1. SnCd3K2P4 [#8], (010) slab, 4.3 Å film: hybrid DFT (HSE06) E_vac − E_VBM 3.70 eV
2. In4AlN3P2 [R3m], (11-20) surface, 5.5 Å film: r2SCAN+rVV10 E_vac − E_VBM 5.04 eV